Calculated properties

At the r2SCAN+rVV10 level, LaFe2CoC (P4/mmm) shows a net magnetic moment of 1.20 μB/atom.
At the r2SCAN+rVV10 level, Mn2MoSeTe5 (Cm) (remark: doubtful) shows a net magnetic moment of 0.54 μB/atom.
At the TM level, MnIr2Ge (Fm-3m) (on the lattice of ZnIr2Ge) shows a net magnetic moment of 1.25 μB/atom.
According to HSE06, La4Ga3FeO12 (P-1) has a net magnetic moment of 0.25 μB/atom.